Calculated properties

ReRbF6 (space group R-3m, #166) by PBEsol => spin polarisation near the Fermi level 100 %, largest spin moment on one atom 1.526 μB
AlBNP (space group C2/m, #12), at a pressure of 10 GPa by r²SCAN+rVV10 => lattice constant a 11.87 Å, lattice constant b 3.177 Å, lattice constant c 5.547 Å, density 2.928 g/cm³, mean distance to the nearest neighbour 1.648 Å, shortest distance from Al to its first shell of neighbours 1.851 Å
CrMn8 (space group I4/mmm, #139) by PBEsol+DMFT => largest lasting moment of a d shell in the paramagnet 1.074 μB, largest instantaneous moment of a d shell 2.227 μB, mass enhancement of the quasiparticles 2.090
TiBi2CaO6 (space group R3, #146), at a pressure of 16 GPa by HSE06 => volume 12.3 Å³ per atom
Ni4Pd2FeMn (space group Pmm2, #25) by r2SCAN => density of states within about 0.2 eV of the Fermi level 0.513 states/eV per atom, spin polarisation near the Fermi level -46.25 %, largest spin moment on one atom 3.778 μB
GaKBr6 (space group P1, #1), same cell size and shape as RbGaBr6 by r2SCAN => shear modulus (Hill average) 2.17 GPa, Young's modulus (Hill average) 5.66 GPa, Poisson's ratio (Hill average) 0.304, longitudinal speed of sound in a polycrystal 1.573 km/s, transverse speed of sound in a polycrystal 0.834 km/s
CdNiF6 (space group R-3, #148), +1% uniaxial deformation along [0001] by MN12-SX => calculated band gap 4.36 eV
Sc4AuAg2In (space group R-3m) by PBEsol => density of states within about 0.2 eV of the Fermi level 0.886 states/eV per atom, shear modulus (Hill average) 33.26 GPa, Young's modulus (Hill average) 89.23 GPa, elastic constant C11 150.9 GPa, elastic constant C12 74.91 GPa, elastic constant C13 54.86 GPa